Q: What does HSE06 hybrid DFT give for monoclinic LaTaO4 (P21/c)?
A: The calculated minimum direct band gap is 5.17 eV and the calculated band gap including spin-orbit coupling is 5.02 eV.